Simulation summary

Within r2SCAN, palladium(IV) oxide (#60) is found to have a cell volume per atom of 10.4 Å³ per atom. Hf12C7N4 (P3m1) was studied in r2SCAN, where its cell volume per atom equals 12.7 Å³ per atom. Na2Sr2Ti9V2TcO28 (#148) was studied in r2SCAN+U, where its cell volume per atom equals 11.0 Å³ per atom. ErO(SeH) (#129) was studied in r2SCAN+rVV10, where its cell volume per atom equals 15.8 Å³ per atom. Within r2SCAN, SnSi3 (P-3) is found to have a cell volume per atom of 23.5 Å³ per atom. Sc2Mg2N (#164) was studied in r2SCAN, where its cell volume per atom equals 18.7 Å³ per atom. Within r2SCAN+U+rVV10, MnFeO2(OH) (#2) is found to have a cell volume per atom of 9.5 Å³ per atom. Within r2SCAN, Sc6Rh8Ir8Ge7 (#225) is found to have a cell volume per atom of 15.5 Å³ per atom. U2Os3Si (#194) was studied in r2SCAN, where its cell volume per atom equals 16.9 Å³ per atom. Within r2SCAN, Ba2CoN (#140) is found to have a cell volume per atom of 28.4 Å³ per atom. BiRuF7 (#14) was studied in r2SCAN+rVV10, where its cell volume per atom equals 14.6 Å³ per atom. Within r2SCAN+rVV10, BeGeW2Te6 (#2) is found to have a cell volume per atom of 27.1 Å³ per atom. Within r2SCAN, CuWO3 (C2/m) (no spin) is found to have a cell volume per atom of 13.4 Å³ per atom. Fe4CoPt3 (#123) was studied in r2SCAN, where its cell volume per atom equals 13.4 Å³ per atom. Zr2RuO6 (#60) was studied in r2SCAN, where its cell volume per atom equals 11.8 Å³ per atom. Ta2VN5 (#14) was studied in r2SCAN, where its cell volume per atom equals 12.2 Å³ per atom. K3Rh2 (#2) was studied in r2SCAN, where its cell volume per atom equals 49.5 Å³ per atom. Within r2SCAN, InZr2TiN5 (#63) is found to have a cell volume per atom of 11.9 Å³ per atom. FeNi2Sn3 (#65) was studied in r2SCAN, where its cell volume per atom equals 17.5 Å³ per atom. ZnAl2B2ON4 (#4) was studied in r2SCAN, where its cell volume per atom equals 9.8 Å³ per atom. HfAsTe (#71) was studied in r2SCAN+rVV10, where its cell volume per atom equals 22.2 Å³ per atom. chalcopyrite lithium gallium ditelluride was studied in r2SCAN+rVV10, where its cell volume per atom equals 29.5 Å³ per atom. Within r2SCAN, CeFeAl3Si (#63) (no spin) is found to have a cell volume per atom of 16.9 Å³ per atom. Within r2SCAN, Cd3Cr8GeS16 (#115) is found to have a cell volume per atom of 19.5 Å³ per atom. MgNi5As4 (#38) was studied in r2SCAN+rVV10, where its cell volume per atom equals 14.3 Å³ per atom. SrW2O7 (#14) was studied in r2SCAN, where its cell volume per atom equals 17.7 Å³ per atom. Within r2SCAN, SrAg2SnO4 (#15) is found to have a cell volume per atom of 16.3 Å³ per atom. Within r2SCAN, BaCaSn2Sb4 (#11) is found to have a cell volume per atom of 33.8 Å³ per atom. SrYScO4 (#189) was studied in r2SCAN, where its cell volume per atom equals 13.2 Å³ per atom. NiB3 (#2) was studied in r2SCAN, where its cell volume per atom equals 7.7 Å³ per atom. Within r2SCAN+U, CuMg2NiO4 (#74) is found to have a cell volume per atom of 9.4 Å³ per atom. FeScRuO5 (#36) was studied in r2SCAN+U, where its cell volume per atom equals 12.2 Å³ per atom.